First-principles data

When Y<sub>3</sub>Se<sub>2</sub>S<sub>2</sub> (space group #12) is calculated with r²SCAN+rVV10, the stiffness matrix element C<sub>44</sub> is 30.6 GPa, the stiffness matrix element C<sub>55</sub> is 41.9 GPa, the stiffness matrix element C<sub>66</sub> is 48.6 GPa, the stiffness matrix element C<sub>15</sub> is -0.4 GPa, the stiffness matrix element C<sub>25</sub> is -8.1 GPa and the stiffness matrix element C<sub>35</sub> is 28.6 GPa. We ran r²SCAN on Mo<sub>2</sub>La<sub>2</sub>Ge<sub>2</sub>C (space group #12) and found that its stiffness matrix element C<sub>46</sub> is 5.3 GPa. We ran r²SCAN+rVV10 on Ir3Te8 (space group R-3) and found that its stiffness matrix element C<sub>11</sub> is 150 GPa, its stiffness matrix element C<sub>12</sub> is 41.9 GPa, its stiffness matrix element C<sub>13</sub> is 47.0 GPa, its stiffness matrix element C<sub>33</sub> is 150 GPa, its stiffness matrix element C<sub>44</sub> is 71.1 GPa and its stiffness matrix element C<sub>14</sub> is 11.0 GPa. When type-I clathrate K<sub>4</sub>Si<sub>23</sub> is calculated with r²SCAN, the stiffness matrix element C<sub>11</sub> is 152 GPa, the stiffness matrix element C<sub>12</sub> is 44.8 GPa and the stiffness matrix element C<sub>44</sub> is 64.9 GPa. When Cu3Mo2O8(OH)2 (space group P21/c) is calculated with r²SCAN, the stiffness matrix element C<sub>11</sub> is 74.4 GPa, the stiffness matrix element C<sub>12</sub> is 43.5 GPa, the stiffness matrix element C<sub>13</sub> is 28.8 GPa, the stiffness matrix element C<sub>22</sub> is 133 GPa, the stiffness matrix element C<sub>23</sub> is 37.1 GPa and the stiffness matrix element C<sub>33</sub> is 87.0 GPa. When GaTa<sub>2</sub>N (space group #194) is calculated with r²SCAN, the stiffness matrix element C<sub>11</sub> is 352 GPa, the stiffness matrix element C<sub>12</sub> is 204 GPa, the stiffness matrix element C<sub>13</sub> is 152 GPa, the stiffness matrix element C<sub>33</sub> is 389 GPa and the stiffness matrix element C<sub>44</sub> is 157 GPa. We ran r²SCAN+rVV10 on La<sub>3</sub>CTe (space group #11) and found that its stiffness matrix element C<sub>44</sub> is 25.2 GPa, its stiffness matrix element C<sub>55</sub> is 14.0 GPa, its stiffness matrix element C<sub>66</sub> is 44.2 GPa, its stiffness matrix element C<sub>15</sub> is 1.5 GPa, its stiffness matrix element C<sub>25</sub> is -1.6 GPa and its stiffness matrix element C<sub>35</sub> is -2.2 GPa. When Gd<sub>3</sub>Si<sub>2</sub>O<sub>6</sub>Cl<sub>5</sub> (space group #12) is calculated with r²SCAN, the stiffness matrix element C<sub>46</sub> is 0.8 GPa. When Sn<sub>2</sub>FeMgO<sub>6</sub> (space group #1) is calculated with r²SCAN+U, the stiffness matrix element C<sub>24</sub> is 4.2 GPa, the stiffness matrix element C<sub>25</sub> is -9.9 GPa, the stiffness matrix element C<sub>26</sub> is -1.4 GPa, the stiffness matrix element C<sub>34</sub> is 1.5 GPa, the stiffness matrix element C<sub>35</sub> is -10.3 GPa and the stiffness matrix element C<sub>36</sub> is -1.8 GPa. We ran r²SCAN on Zn<sub>3</sub>PtNi<sub>2</sub>La<sub>3</sub> (space group #189) and found that its stiffness matrix element C<sub>11</sub> is 106 GPa, its stiffness matrix element C<sub>12</sub> is 57.4 GPa, its stiffness matrix element C<sub>13</sub> is 68.0 GPa, its stiffness matrix element C<sub>33</sub> is 121 GPa and its stiffness matrix element C<sub>44</sub> is 36.2 GPa. When Hg2CdSe2S (space group Cmc21) is calculated with r²SCAN+rVV10, the stiffness matrix element C<sub>44</sub> is 11.3 GPa, the stiffness matrix element C<sub>55</sub> is 10.8 GPa and the stiffness matrix element C<sub>66</sub> is 12.0 GPa. When ordered CdTe<sub>0.5</sub>S<sub>0.5</sub> (space group #122) is calculated with r²SCAN+rVV10, the stiffness matrix element C<sub>11</sub> is 62.8 GPa, the stiffness matrix element C<sub>12</sub> is 45.8 GPa, the stiffness matrix element C<sub>13</sub> is 46.4 GPa, the stiffness matrix element C<sub>33</sub> is 62.9 GPa, the stiffness matrix element C<sub>44</sub> is 22.6 GPa and the stiffness matrix element C<sub>66</sub> is 20.7 GPa. We ran r²SCAN+rVV10 on C<sub>24</sub>H<sub>22</sub>N<sub>4</sub>O<sub>6</sub> (space group #2) and found that its stiffness matrix element C<sub>45</sub> is 4.8 GPa, its stiffness matrix element C<sub>46</sub> is 2.8 GPa and its stiffness matrix element C<sub>56</sub> is 0.8 GPa. When BeCdTe<sub>2</sub> (space group #26) is calculated with r²SCAN+rVV10, the stiffness matrix element C<sub>44</sub> is 20.1 GPa, the stiffness matrix element C<sub>55</sub> is 18.7 GPa and the stiffness matrix element C<sub>66</sub> is 19.6 GPa. When RuNi<sub>2</sub>Sr<sub>6</sub>O<sub>12</sub> (space group #12) is calculated with r²SCAN+U, the stiffness matrix element C<sub>46</sub> is -0.1 GPa. When Al<sub>5</sub>Ru<sub>6</sub>Ti (space group #65) is calculated with r²SCAN, the stiffness matrix element C<sub>11</sub> is 378 GPa, the stiffness matrix element C<sub>12</sub> is 135 GPa, the stiffness matrix element C<sub>13</sub> is 156 GPa, the stiffness matrix element C<sub>22</sub> is 379 GPa, the stiffness matrix element C<sub>23</sub> is 155 GPa and the stiffness matrix element C<sub>33</sub> is 359 GPa. When Mo<sub>3</sub>K<sub>2</sub>O<sub>10</sub> (space group #15) is calculated with r²SCAN, the stiffness matrix element C<sub>11</sub> is 39.0 GPa, the stiffness matrix element C<sub>12</sub> is 15.2 GPa, the stiffness matrix element C<sub>13</sub> is 26.7 GPa, the stiffness matrix element C<sub>22</sub> is 31.4 GPa, the stiffness matrix element C<sub>23</sub> is 18.1 GPa and the stiffness matrix element C<sub>33</sub> is 41.8 GPa. When Mn3NbO8 (space group Cc) is calculated with r²SCAN+U, the stiffness matrix element C<sub>11</sub> is 214 GPa, the stiffness matrix element C<sub>12</sub> is 99.9 GPa, the stiffness matrix element C<sub>13</sub> is 81.9 GPa, the stiffness matrix element C<sub>22</sub> is 238 GPa, the stiffness matrix element C<sub>23</sub> is 74.3 GPa and the stiffness matrix element C<sub>33</sub> is 196 GPa. We ran r²SCAN on Pt<sub>4</sub>MgScSi<sub>2</sub> (space group #38) and found that its stiffness matrix element C<sub>44</sub> is 89.4 GPa, its stiffness matrix element C<sub>55</sub> is 55.1 GPa and its stiffness matrix element C<sub>66</sub> is 72.5 GPa. We ran r²SCAN on Pt<sub>4</sub>Ni<sub>3</sub>W<sub>2</sub> (space group #12) and found that its stiffness matrix element C<sub>11</sub> is 436 GPa, its stiffness matrix element C<sub>12</sub> is 239 GPa, its stiffness matrix element C<sub>13</sub> is 181 GPa, its stiffness matrix element C<sub>22</sub> is 390 GPa, its stiffness matrix element C<sub>23</sub> is 235 GPa and its stiffness matrix element C<sub>33</sub> is 438 GPa. We ran r²SCAN on phenacite-type MoLi<sub>2</sub>O<sub>4</sub> and found that its stiffness matrix element C<sub>11</sub> is 69.9 GPa, its stiffness matrix element C<sub>12</sub> is 40.6 GPa, its stiffness matrix element C<sub>13</sub> is 27.2 GPa, its stiffness matrix element C<sub>33</sub> is 93.3 GPa, its stiffness matrix element C<sub>44</sub> is 17.1 GPa and its stiffness matrix element C<sub>14</sub> is 0.4 GPa. We ran r²SCAN on Y<sub>11</sub>Gd<sub>5</sub>O<sub>24</sub> (space group #1) and found that its stiffness matrix element C<sub>11</sub> is 239 GPa, its stiffness matrix element C<sub>12</sub> is 99.5 GPa, its stiffness matrix element C<sub>13</sub> is 99.5 GPa, its stiffness matrix element C<sub>22</sub> is 236 GPa, its stiffness matrix element C<sub>23</sub> is 104 GPa and its stiffness matrix element C<sub>33</sub> is 236 GPa. When PtS<sub>2</sub> (space group #14) is calculated with r²SCAN+rVV10, the stiffness matrix element C<sub>44</sub> is 79.3 GPa, the stiffness matrix element C<sub>55</sub> is 25.2 GPa, the stiffness matrix element C<sub>66</sub> is 4.0 GPa, the stiffness matrix element C<sub>15</sub> is -2.2 GPa, the stiffness matrix element C<sub>25</sub> is -7.0 GPa and the stiffness matrix element C<sub>35</sub> is -60.7 GPa. We ran r²SCAN on Zn<sub>5</sub>Ag<sub>4</sub> (space group #139) and found that its stiffness matrix element C<sub>11</sub> is 168 GPa, its stiffness matrix element C<sub>12</sub> is 55.1 GPa, its stiffness matrix element C<sub>13</sub> is 92.4 GPa, its stiffness matrix element C<sub>33</sub> is 125 GPa, its stiffness matrix element C<sub>44</sub> is 49.0 GPa and its stiffness matrix element C<sub>66</sub> is 4.2 GPa. When Re<sub>4</sub>Si<sub>7</sub> (space group #8) is calculated with r²SCAN, the stiffness matrix element C<sub>11</sub> is 438 GPa, the stiffness matrix element C<sub>12</sub> is 116 GPa, the stiffness matrix element C<sub>13</sub> is 124 GPa, the stiffness matrix element C<sub>22</sub> is 441 GPa, the stiffness matrix element C<sub>23</sub> is 124 GPa and the stiffness matrix element C<sub>33</sub> is 567 GPa. We ran r²SCAN on MnCoP2 (space group Pmc21) and found that its stiffness matrix element C<sub>11</sub> is 254 GPa, its stiffness matrix element C<sub>12</sub> is 92.9 GPa, its stiffness matrix element C<sub>13</sub> is 83.0 GPa, its stiffness matrix element C<sub>22</sub> is 329 GPa, its stiffness matrix element C<sub>23</sub> is 99.4 GPa and its stiffness matrix element C<sub>33</sub> is 356 GPa. When Ba2Zn(BO3)2 (space group C2/m) is calculated with r²SCAN, the stiffness matrix element C<sub>46</sub> is 13.2 GPa. We ran r²SCAN+U+rVV10 on Mn(H<sub>2</sub>PO<sub>4</sub>)<sub>2</sub>·2H<sub>2</sub>O (space group #14) and found that its stiffness matrix element C<sub>46</sub> is -4.4 GPa. We ran r²SCAN+U on Co<sub>2</sub>La<sub>3</sub>CaO<sub>8</sub> (space group #8) and found that its stiffness matrix element C<sub>11</sub> is 240 GPa, its stiffness matrix element C<sub>12</sub> is 107 GPa, its stiffness matrix element C<sub>13</sub> is 111 GPa, its stiffness matrix element C<sub>22</sub> is 234 GPa, its stiffness matrix element C<sub>23</sub> is 91.2 GPa and its stiffness matrix element C<sub>33</sub> is 182 GPa. We ran r²SCAN+rVV10 on Au2Sb2Te (space group Cmc21) and found that its stiffness matrix element C<sub>44</sub> is 6.9 GPa, its stiffness matrix element C<sub>55</sub> is 17.9 GPa and its stiffness matrix element C<sub>66</sub> is 14.9 GPa. When Ga<sub>2</sub>Ni<sub>9</sub>Co (space group #123) is calculated with r²SCAN, the stiffness matrix element C<sub>11</sub> is 286 GPa, the stiffness matrix element C<sub>12</sub> is 173 GPa, the stiffness matrix element C<sub>13</sub> is 166 GPa, the stiffness matrix element C<sub>33</sub> is 288 GPa, the stiffness matrix element C<sub>44</sub> is 137 GPa and the stiffness matrix element C<sub>66</sub> is 143 GPa. When ZnMgLaSr (space group #216) is calculated with r²SCAN, the stiffness matrix element C<sub>11</sub> is 48.9 GPa, the stiffness matrix element C<sub>12</sub> is 23.6 GPa and the stiffness matrix element C<sub>44</sub> is 26.0 GPa.